Q: What does DFT-PBEsol give for intermetallic MgRhZn (space group Imma) (on the lattice of MgAgZn)?
A: The electron-phonon coupling constant λ is 0.410 and the electrons' mean free path at 300 K is 5.730 nm.

Task: estimate the GFN1-xTB (tight binding) result for B6NP5 (space group Pmm2) (remark: without LO-TO splitting).
Answer: top optical phonon 859 cm⁻¹